B2 Cs6 O5 S1 (Pm, #6) was studied in r2SCAN+D3(BJ), where its formation energy equals -1.9 eV/atom.
YZn3N3 (P63/mmc) was studied in GGA-PBEsol, where its formation energy equals -0.6 eV/atom.